DFT results

Crystal  System  Functional  Remark  Result
gaseous InF2Cl  name: chlorodifluoroindium  ωB97M-V without VV10//ωB97X-D3(BJ)  not checked against measurements  mean static electronic polarizability volume α′ 6.71 Å3
fluorinated (111) facet of bixbyite In2O3 carrying 3.4 F per square nanometre  reaction In(Me2amd)2* + F* → In vacancy + InF(Me2amd)2(g) (Me2amd = N,N'-dimethylacetamidinate) at a top In atom (originally bonded to 3 O and 3 F), surface unit cell of 1.78 nm²  rev-vdW-DF2//r²SCAN+rVV10  not checked against measurements; a state may be metastable  energy to desorb the etch product 3.96 eV